Within r²SCAN, substitutional Re on the C site in 3C-SiC (remark: the spin is unsure) is found to have a number of unpaired electrons in the +3 charge state of 0.0, a number of unpaired electrons in the +2 charge state of 1, a number of unpaired electrons in the +1 charge state of 2, a number of unpaired electrons in the 0 charge state of 1, a local magnetic moment on the Re atom in charge state +2, within its PAW sphere of 0.60 μB and a local magnetic moment on the Re atom in charge state +1, within its PAW sphere of 1.20 μB.